DFT results

At the DFT-r2SCAN level, amorphous Zr51Cu30Au19 (remark: a learned potential made the glass) shows a density of 9.188 g/cm³, a mean coordination of 11.9, a mean bond length of 2.968 Å and a formation energy of -0.205 eV/atom.